formula  space group  case  functional  result
MgZrBi  P4/nmm  -  r2SCAN  V/N 24.4 Å3/atom
Ba2CuAu  P63/mmc  +0.75% uniaxial strain along [1-100]  PBEsol  average DOS within approximately ±0.2 eV of the Fermi level 0.662 states/eV per atom; strain-induced change in total energy 0.239 meV atom⁻¹; σ_uniaxial (tensile > 0) 0.283 GPa